interstitial F near the interface of HfO2/SiO2 on Si(001) (model 2), 0.2 Å into the amorphous SiO2 from interface 3, the second interface of SiO2 with HfO2, bonded to 1 Hf at charge -1 by HISS (remark: one site in one model; shallow levels aren't counted) → Fermi-level-independent charge state within the band gap of Si -1 e
B on Si's site near the interface of SiO2 on Si(001) (model 3), z = 1.5 Å into a-SiO2 (z = 0 at interface 2), bonding neighbors: 4 O by r2SCAN (remark: one site in one model; shallow levels aren't counted) → Fermi-level-independent charge state within the band gap of Si -1 e
Sn on Si's site near the interface of Si4O5N2 on Si(001), 1.2 Å into the amorphous Si4O5N2 from interface 2, at a site bonded to 1 N + 3 O by r2SCAN (remark: one site in one model; shallow levels aren't counted; includes a wider rearrangement of the stack) → Fermi-level-independent charge state within the band gap of Si 0.00 e